* NbRh (space group P4/mmm), Cu substituting for Rh, 1 in 16: HSE06 average DOS within approximately ±0.4 eV of the Fermi level 0.665 states/eV per atom
* (110)-oriented FeIr₂Ni₈ surface (space group C2/m), 3.4 Å thin film: HSE06 calculated E_gap 0.00 eV
* Ta₆RhSb (space group P4̄m2): HSE06 calculated E_gap 0.00 eV
* NbMoPt₂Al₄ (space group Pmm2), neutral vacancy on the Pt sublattice (next to 6 Al, 4 Nb and 2 Pt), 32-site supercell, all Δμ = 0 relative to the elemental phases: r²SCAN+SOC (remark: doubtful: it includes the strain energy of another functional's geometry) energy of formation 1.00 eV
* (110)-oriented AgHS surface (space group Ama2), 4.3 Å thin film: HSE06 calculated lowest direct bandgap 3.907 eV
* CuPbAsS3 (space group Pmn21), neutral H interstitial, 24-atom cell: GGA-PBEsol total spin moment per cell 1 Bohr magnetons, highest spin moment of any atom 0.258 Bohr magnetons
* Zn2In3 (space group P4/mbm), (100) surface, 10.8 Å film: HISS calculated E_gap 0.00 eV
* Ti3Rh4Pd (space group P4/mmm): r²SCAN (remark: doubtful: the average over energy may be far from the value at the Fermi level itself, and can even change the other way) average DOS within approximately ±0.4 eV of the Fermi level 0.557 states/eV per atom
* ScPd₄ZnGa₂ (space group Immm): MACE-MPA-0 (machine-learned potential) (remark: doubtful: it relaxed to a cell whose proportions differ from the given one's by over 8%) heat of formation -0.70 eV per atom
* half-Heusler ZrPdGe, Nb at the Zr position, 1-in-8 replacement: r²SCAN substitution energy E_sub 2.05 eV
* (112̄0)-oriented Pb₂CdSeTe₂ surface (space group P3m1), 8.7 Å thin film: GGA-PBEsol VBM depth below vacuum 4.84 eV
* Mg2Cd4Se3Te3 (space group Cm), In substituting for Mg (next to 3 Se and 1 Te), 1 in 6: PET-OMat-S+D3(BJ) (machine-learned potential) substitution energy E_sub 1.77 eV
* (101̄1)-oriented Ag₂Al₃ surface (space group R3̄m), 7.6 Å thin film: r²SCAN average distance from each atom to its closest neighbor 2.679 Å, vertical distance between the film's topmost and bottommost nuclei 6.638 Å, shortest interatomic distance 2.631 Å
* (101̄0)-oriented CaPd₂Sn surface (space group P6₃/mmc), 11.8 Å thin film: HSE06 average DOS within approximately ±0.2 eV of the Fermi level 0.441 states/eV per atom
* Ba₂CuO₂F (space group R3̄m), neutral vacancy on the O sublattice, 42-site supercell, all Δμ = 0 relative to the elemental phases: GGA-PBEsol energy of formation 4.93 eV
* Fe₃Ga₂ (space group R3̄m): GGA-PBEsol transverse sound velocity v_t of the polycrystalline aggregate 2.667 km s⁻¹, elastic-constant Debye temperature T_D 388.9 K